Computed values

- amorphous InGaZnO4 of low density (4.75 g/cm³), O atom (bonded to 2 Ga and 1 Zn; 2.91 Å from the defect) at an O vacancy holding one H (charge -1; as H on metal; the missing O was bonded to 2 In and 1 Ga; nearest metals Ga at 1.7 Å, In at 1.9 Å, Ga at 3.3 Å, Zn at 3.6 Å and In at 3.7 Å): HSE06 on r2SCAN geometries (remark: such values missed their lab check; a learned potential made the glass; it may ionize in a larger cell; metals trap two of the electrons, and in HSE06 such forms are almost never as stable as charge +1; the sign means little, as η is near 1) ¹⁷O quadrupole coupling constant (C_Q) -4.92 MHz
- gas-phase electron-impact dissociative ionization e + NiFCl → NiCl⁺ + F + 2e: CCSD(T)//ωB97X-D3(BJ) (remark: not checked against measurements) thermochemical threshold Eth(0 K) 14.05 eV
- gaseous OsMe4, name: tetramethylosmium: ωB97X-D3(BJ) Hirshfeld charge on Os 0.37 e, stockholder (Hirshfeld) charge on each methyl ligand -0.09 e
- WSi2 (I4/mmm, tetragonal), free-standing 0.68 nm thick (110) film, 3 atomic layers thick, top surface covered by an ordered nitrogen overlayer at 5.6 atoms nm⁻²: DFT-r2SCAN N(EF) per atom of the conductor 0.640 states/(eV atom)
- GaEt3 adsorbed on hydroxylated bixbyite Y2O3(111), with 3.1 bridging OH per nm², adsorbed without dissociation, 0.52/nm²: r2SCAN+rVV10 energy cost of deforming the surface to its adsorbed geometry 0.27 eV, energy cost of distorting the adsorbate from its free geometry to its adsorbed geometry 0.71 eV, ΔE_int of the deformed adsorbate and slab -3.07 eV, non-local dispersion part of the adsorption energy -0.57 eV
- Σ73 (1 1 12)[1-10] symmetric tilt grain boundary in bcc W: PBEsol + Landauer transport (remark: the same calculation in r2SCAN missed its lab check) Sharvin-corrected specific resistance 0.722 fΩ m², mean electron reflectance 41.0 %, conductance per area from the Landauer formula 0.5679 ×10¹⁵ S/m²
- amorphous In-Ga-Zn oxide (In:Ga:Zn = 5:1:3), O atom (bonded to 3 In and 1 Zn; 3.85 Å from the defect) at interstitial H (charge +1; as a hydroxyl; nearest metals In at 2.3 Å, In at 2.5 Å, In at 2.6 Å, Ga at 2.6 Å and In at 3.2 Å): HSE06 on r2SCAN geometries (remark: such values missed their lab check; a learned potential made the glass; the sign means little, as η is near 1) ¹⁷O quadrupole coupling constant (C_Q) -1.47 MHz
- hydrogen-covered 2×1 silicon (001) surface, band of the Ge-H stretch of GeH2 bonded to two Si (the lower in wavenumber of 2 such; one mode per cell) at the reacting site before the step H* + H* → H2(g) (with one atom from each of two neighbouring top atoms that aren't dimerised (SiH-H and GeH-H); each site atom also has an outer H), cell area 2.4 nm²: DFT-PBEsol avg. bond length (stretching bonds) 1.549 Å
- bare Mo(110), reaction MoCl5 → MoCl4* + Cl* at a full inhibitor layer of methanesulfonic acid (bound by MeSO3H → CH3SO3* + ½ H2; 5.9 per nm²), less one molecule per cell,, 1.54 nm² cell, gas at 10 Pa: transition-state theory on r2SCAN+rVV10 (remark: not checked against measurements; a higher saddle may lie on the way; an unconfirmed saddle; each molecule is taken to wait as the bound ion; the adsorbed precursor is ionized, so this holds only at about one per cell; the product can fall back, so it assumes a further step that takes 1 s; the reference layer relaxed to a lower form; with estimated vibrations) log10 of the net rate per site in s⁻¹ at 250 °C, ignoring competing reactions -14.0, log10 of the net rate per site in s⁻¹ at 400 °C, ignoring competing reactions -11.1, log10 of the net rate per site in s⁻¹ at 550 °C, ignoring competing reactions -9.3
- the gas-phase dissociation OsO2Cl⁺ → OsO2⁺ + Cl: ωB97M-V//ωB97X-D3(BJ) (remark: not checked against measurements; spin-contaminated) D(0 K) 4.09 eV
- bixbyite In2O3, point defect Te(O), charge 0, atom: O with 4 In at 2.10 to 2.57 Å and 1 Te at 2.68 Å, 2.7 Å from the defect: PBEsol ΔSCF on r2SCAN geometries (remark: such values missed their lab check) O 1s core-level shift relative to the perfect crystal -0.50 eV
- the reaction CH3CH2CH2* → CH3CH2CH* + H* on Si-terminated hexagonal MoSi2(10-11): r2SCAN+rVV10//rev-vdW-DF2 (remark: not checked against measurements) reaction energy for separately adsorbed reactants and products -0.16 eV
- acac* → CH3C(O)CHC(CH2)O* + H* step on the Al/Co-terminated (110) facet of CoAl, acac: acetylacetonate: r2SCAN+rVV10//rev-vdW-DF2 (remark: not checked against measurements; the slab's lower magnetic state isn't used) reaction energy for separately adsorbed reactants and products -0.32 eV
- clean (0001) facet of Ru, bis(ethylcyclopentadienyl)ruthenium adsorbed on a full inhibitor layer of butylamine (bound by BuNH2 → C4H10N* + ½ H2; 2.5 per nm²), 1.57 nm² surface unit cell, gas-phase pressure of 10 Pa: transition-state theory on optB88-vdW//r2SCAN+rVV10 (remark: not checked against measurements; with estimated vibrations) log10 of the fractional coverage of physisorbed or chemisorbed intact molecules in equilibrium with the gas at 250 °C, not counting reactions -5.2
- non-crystalline HfO2 with 6.7 surface OH groups per square nanometer, reaction O-H* + HfCpCl3 → O-Hf(C5H5)Cl2* + HCl (HfCpCl3 = trichloro(cyclopentadienyl)hafnium) at a full inhibitor layer of bis(dimethylamino)dimethylsilane (bound by SiMe2(NMe2)2 + H* → SiC4H12N* + C2H7N; 1.7 per nm²), 1.19 nm² supercell: optB88-vdW//r2SCAN+rVV10 (remark: not checked against measurements; from a constrained structure, not a true saddle; one patch of a glass that a learned potential made) ΔETS (vs. separated reactants) -0.48 eV, ΔE‡ (from the adsorbed state) 0.25 eV, change in transition-state energy on inhibition, inhibited minus uninhibited, most favourable site on each surface 0.71 eV
- gas-phase dissociative electron attachment e⁻ + IrCp2 → IrCp + Cp⁻: B2GP-PLYP-D3(BJ)//ωB97X-D3(BJ) (remark: not checked against measurements) thermochemical threshold Eth(0 K) 3.04 eV
- the gas-phase ion-pair formation e⁻ + RhCp(CO) → Rh(CO)⁺ + Cp⁻ + e⁻: r2SCAN-D4//ωB97X-D3(BJ) (remark: not checked against measurements; a ground state's spin is unsure) thermochemical threshold Eth(0 K) 9.28 eV
- 4H-SiC (P63mc), Si on C's site, 4H polytype, charge 0, C3v symmetry: DFT-r2SCAN ⟨d(Si–Si)⟩ over 4 Si neighbors of the defect Si 2.145 Å, net integrated spin magnetization 0 Bohr magnetons
- Ti replacing Al at the (211) twin in θ CuAl2, replacing Al at the most compressed boundary site, coverage of one solute atom per 0.74 nm²: DFT-r2SCAN (remark: not checked against measurements) segregation energy from substitutional solution in the CuAl2 bulk (negative when the solute is bound) 0.19 eV
- gas-phase dissociation SbH2Me → SbH2 + CH3: PBE0-D3(BJ)//ωB97X-D3(BJ) (remark: not checked against measurements) BDE at 0 K 2.36 eV
- β-Si3N4 (P63/m, hexagonal), point defect Y(Si), charge +1, spin 1, about Cs symmetry, nucleus: Si with 4 N at 1.69 to 1.78 Å, 1.78 Å from the atom with the most spin: DD-PBE0 on HSE06 geometries (remark: the isotropic part lacks core polarization) ²⁹Si isotropic hyperfine coupling constant 17.6 MHz, anisotropic HF interaction constant b for ²⁹Si (defined by A∥ = a + 2b) -1.09 MHz
- SrNiIn4 (Cmcm), r2SCAN structure, axes a < c < b: DFT-PBEsol mean Fermi velocity vF 7.59 ×10⁵ m/s
- BN (F-43m, cubic), under (111)[-1-12] shear, all other stress components relaxed: DFT-r2SCAN (remark: this method missed its lab check) τ_ideal (true shear stress, first peak) 90.2 GPa, theoretical shear strength normalised by the shear modulus 0.250
- pristine monoclinic ZrO2(-111), surface O atom (bonded to 3 Zr, and to Si of the adsorbate; 0.2 Å below the adsorbate-free surface's top heavy atom) beside reacted Si2Cl6 (split into Cl4Si2 (on O and Zr) and 2 × Cl (on Zr)), coverage = 0.75/nm2: r2SCAN ΔSCF on r2SCAN+rVV10 geometries (remark: its lab check passed, but had no case like this; other products may be lower) EB(O 1s) (adsorbate-free surface E_vac = 0, calibrated to one experimental line) 537.06 eV, ΔBE(O 1s) vs. the substrate peak 1.92 eV, initial-state part of BE(O 1s) − BE(substrate O 1s) 1.32 eV, final-state (screening) contribution to the O 1s binding energy shift from the substrate line 0.60 eV
- the aqueous cleavage of the Si-O bond of Si-OH at a corner of the cube Si8O12, whose other corners bear H (a cluster model of SiO2) by HF, 3 further explicit waters, etchant at 1 mol/L, associative path: PBE0-D3(BJ)/SMD//B3LYP-D4 (remark: this method missed its lab check) effective activation Gibbs energy at 25 °C (maximum rise above the lowest preceding minimum, reactants included) 53.0 kJ/mol, log₁₀(k_TST/s⁻¹) per bond (25 °C, [etchant] = 1 M) 3.5
- Ta (Im-3m, cubic), randomly placed Al atoms on Ta sites, concentration of 12.0 per 100 host sites, no thermal vibrations, isotropic average: LDA + Kubo-Greenwood on PBEsol geometries (remark: not checked against measurements) residual (zero-temperature) resistivity 57.2 μΩ·cm, residual electrical resistivity normalized by defect concentration 4.8 μΩ cm per % of sites
- amorphous indium gallium zinc oxide with an atomic ratio of In:Ga:Zn = 2:1:1, Zn atom (bonded to 5 O; 2.46 Å from the defect) at interstitial H (charge +1; as a hydroxyl; nearest metals Ga at 2.3 Å, Zn at 2.5 Å, In at 2.7 Å, Ga at 2.7 Å and Zn at 2.8 Å): HSE06 on r2SCAN geometries (remark: such values missed their lab check; a learned potential made the glass; the sign means little, as η is near 1) nuclear quadrupole coupling constant C_Q of ⁶⁷Zn -28.0 MHz
- gaseous [AlCl2(NEt2)]2: PBE0-D3(BJ) total dipole moment 1.39 D, highest occupied molecular orbital eigenvalue, ε_HOMO -8.27 eV, theoretical HOMO-LUMO energy gap 7.86 eV, zero-point vibrational correction 763.0 kJ/mol, absolute entropy at 298 K (standard state) 635 J/(mol K), calculated harmonic wavenumber of the strongest IR absorption band 644 cm⁻¹
- layered hexagonal (held flat) Zn0.67Mg0.33O with Ti on 2.08% of the cation sites and compensating vacancies on 2.08% of the cation sites, stress-free, one quasi-random Zn30Mg16TiO48 cell: HSE06 on r2SCAN+rVV10 geometries (remark: not checked against measurements) valence band top measured from that of the wurtzite phase, using anion alignment -0.01 eV, conduction band minimum relative to that of the wurtzite phase, anion-aligned 0.12 eV
- non-crystalline SiO2 with 4.1 surface OH groups per square nanometer, reaction O-H* + HfCp(NMe2)3 → O-Hf(NMe2)3* + CpH (HfCp(NMe2)3 = (cyclopentadienyl)tris(dimethylamido)hafnium), 1.45 nm² surface unit cell, gas-phase pressure of 10 Pa: transition-state theory on optB88-vdW//r2SCAN+rVV10 (remark: r2SCAN+rVV10 missed its lab check on sticking probabilities; a lower path may exist; includes a surface proton's move; one patch of a glass that a learned potential made; the slab has a lower form; with estimated vibrations) log10 of the net rate per site in s⁻¹ at 150 °C, ignoring competing reactions -6.5, log10 of the net rate per site in s⁻¹ at 250 °C, ignoring competing reactions -5.7, log10 of the net rate per site in s⁻¹ at 350 °C, ignoring competing reactions -5.6, log10 of the net rate per site in s⁻¹ at 450 °C, ignoring competing reactions -5.5
- normally bonded Si-Si pair near the interface between SiO2 and the (001) face of Si0.75Ge0.25 constrained to the Si in-plane lattice parameter, 1.6 Å into the Si0.75Ge0.25 from interface 1, total charge 0, reaction: among the atoms of Si-Si + H2O, a step that breaks Si-Si and O-H and forms Si-O, Si-H and Si-O: HISS (remark: one path at one site in one model; a more direct path may be much lower; not checked against measurements) transition-state energy, ETS, with the bare neutral site and H2O in the gas phase as the energy zero 2.56 eV
- SiCl3CH3 adsorbed on Si-terminated Mo3Si(110): detailed balance with unit sticking on r2SCAN+rVV10//rev-vdW-DF2 (remark: the same calculation in rev-vdW-DF2 missed its lab check on binding energies) log10 k_des(200 °C) in s⁻¹ 11.2, log10 k_des(300 °C) in s⁻¹ 12.0, log10 k_des(400 °C) in s⁻¹ 12.5